Simulation summary

Task: estimate the r2SCAN+rVV10 result for the reaction O-SiHMe2* + O3 → O-SiHMe(OOOMe)* (oxidant's insertion; following O-H* + SiH2Me2 → O-SiHMe2* + H2; the grafted Si is bonded to one O of the surface) on SiO2(101) surface (α-cristobalite) bearing 4.9 OH/nm² as single silanols (surface cell area 1.63 nm²) (remark: not checked against measurements).
Answer: adsorption energy before reaction (negative if bound) -0.38 eV and reaction energy (from the separated reactants to the product, at the best site found) -3.20 eV